Compound, System, Functional, Remark, Energy of the final state with respect to the neutral site plus free HF [eV]
regular Si-N bond in the near-interface region between nitrided SiO2 and the polar faces of 4H-SiC, "0.3 Å into the amorphous SiO2 from interface 1, the Si face, (0001), of 4H-SiC against nitrided SiO2, total charge 0, reaction: Si-N + HF → Si-F + H-N", r²SCAN+rVV10, one path at one site in one model; an end point may not be fully relaxed; not checked against measurements, 0.70
regular near-interface Ge–Ge bond in GeO2/Ge(001) model 2, "0.0 Å into the Ge from interface 1, total charge 0, reaction: Ge-Ge + HF → Ge-F + H-Ge", DFT-HSE06, one path at one site in one model; may include a change elsewhere in the stack; the products have a lower arrangement; not checked against measurements, 0.67